Calculated properties

α-cristobalite SiO2(101) slab terminated by 4.9 single Si–OH groups per nm² of surface, etch step (*O)2HfF2 + HF(g) + H2O(g) → (*O)HfF3 + *OH + H2O(g) (HF breaking the Hf-O back bond, with H2O as the proton's relay; once the site has reacted with 1 HF; Hf in place of the reacting Si atom; the site also has a dative bond to *OH), 1.63 nm² cell | HSE06-D3(BJ)//r²SCAN+rVV10 | calculated HOMO–LUMO gap of the thin slab before the step, including surface states: 7.62 eV | position of the slab's highest filled level prior to reaction, with the vacuum level set to zero: -9.23 eV | lowest unoccupied level of the slab relative to the vacuum level before reaction: -1.62 eV | calculated thin-slab band gap including surface states after the reaction step and removal of any gaseous product: 7.55 eV | E_HOMO − E_vac of the slab (after the step, any gaseous product desorbed): -9.19 eV | slab LUMO energy vs. vacuum after reaction, with any gas-phase product removed: -1.64 eV
Si (001) 2x1 (clean surface), reaction In(CH3)3(g) → In(CH3)2* + CH3* (dissociative adsorption; the two halves go to the two atoms of one dimer) at whichever two nearby dimer atoms give the lowest path (bare Si and bare Si), 2.36 nm² cell | HSE06-D3(BJ)//r²SCAN+rVV10 (remark: its k-points omit Γ, so the gap may be too wide) | calculated HOMO–LUMO gap of the thin slab before reaction (including surface states): 0.94 eV | ε_HOMO of the starting slab relative to the vacuum level: -5.50 eV | slab LUMO energy relative to vacuum before the reaction step: -4.56 eV | calculated band gap Eg of the thin slab with its surface states in the product-adsorbed configuration: 1.00 eV
(0001) face of beta-Si3N4 carrying 6.0 NH2 and 6.0 NH groups per square nanometer, etch step (*N)2(*NH)SiF + H2S(g) → (*N)2SiF(SH)···*NH2 (H2S adding across the Si-N back bond (to *NH)), 1.50 nm² cell | HSE06-D3(BJ)//r²SCAN+rVV10 | calculated HOMO–LUMO gap of the thin slab before the step, including surface states: 4.30 eV | position of the slab's highest filled level prior to reaction, with the vacuum level set to zero: -5.05 eV | lowest unoccupied level of the slab relative to the vacuum level before reaction: -0.74 eV | calculated energy gap Eg of the thin slab with its surface states after reaction, before product desorption: 4.41 eV